DFT results

Pt(111)-(2×2) with 0.25 ML of O in fcc sites, Ru atom (in C10H9Ru; bonded to 10 C, and to Pt of the surface) of the adsorbed product of the step RuCp2 → C10H9Ru* + H* (RuCp2 dissociates at a C-H bond of a ring), coverage 0.94 × 10¹⁴ cm⁻²
functional: RPBE ΔSCF on r2SCAN+rVV10 geometries
remark: not checked against measurements; the program warned about the relaxation's electronic state; the product may have lower forms; less sure for a transition metal in a compound
core-level Ru 3d5/2 binding-energy shift (relative to Ru bonded to 10 C in gaseous RuCp2, after adding the adsorbate-free surface's work function): 0.40 eV

CH3-functionalized α-cristobalite SiO2(101) with 4.9 Si–CH3 sites/nm², Ru atom (in O4Ru; bonded to 4 O) of reacted RuO4 (turned into CH3O4Ru (with CH3 from the slab, on Si)), coverage 0.61 × 10¹⁴ cm⁻²
functional: r2SCAN ΔSCF on r2SCAN+rVV10 geometries
remark: not checked against measurements; other products may be lower; less sure, as electrons probably drifted into a level that the hole pulls down; less sure for a transition metal in a compound
E_B(Ru 3d5/2) − E_B(Ru 3d5/2 of Ru bonded to 4 O in gas-phase RuO4): -4.49 eV
screening contribution to the Ru 3d5/2 binding energy shift with respect to Ru bound to 4 O atoms in gaseous RuO4: -1.45 eV

clean h-La2O3(0001) surface, Ru atom (bonded to 4 O, and to O of the surface) of intact adsorbed RuO4, coverage 0.83 × 10¹⁴ cm⁻²
functional: r2SCAN ΔSCF on r2SCAN+rVV10 geometries
remark: not checked against measurements; a little less sure, as it converged slowly; less sure for a transition metal in a compound
E_B(Ru 3d5/2) − E_B(Ru 3d5/2 of Ru bonded to 4 O in gas-phase RuO4): -4.47 eV
screening contribution to the Ru 3d5/2 binding energy shift with respect to Ru bound to 4 O atoms in gaseous RuO4: -3.64 eV

W(110)-(2×1) with 0.5 ML of O in threefold hollow sites, Ru atom (in O2Ru; bonded to 2 O, and to 3 W of the surface) of reacted RuO4 (split into O2Ru (on W) and 2 × O (on W)), coverage 0.88 × 10¹⁴ cm⁻²
functional: RPBE ΔSCF on r2SCAN+rVV10 geometries
remark: not checked against measurements; other products may be lower; less sure for a transition metal in a compound
E_B(Ru 3d5/2) + Φ(adsorbate-free surface) − E_B(Ru 3d5/2 of Ru bonded to 4 O in gas-phase RuO4): -10.88 eV

bare GaN(10-10), Ru atom (in O4Ru; bonded to 4 O, and to N of the surface) of reacted RuO4 (split into O3Ru (on Ga and N) and O (on Ga)), coverage 1.01 per nm²
functional: r2SCAN ΔSCF on r2SCAN+rVV10 geometries
remark: not checked against measurements; other products may be lower; less sure, as electrons probably drifted into a level that the hole pulls down; less sure for a transition metal in a compound
E_B(Ru 3d5/2) − E_B(Ru 3d5/2 of Ru bonded to 4 O in gas-phase RuO4): -6.56 eV
screening contribution to the Ru 3d5/2 binding energy shift with respect to Ru bound to 4 O atoms in gaseous RuO4: -3.44 eV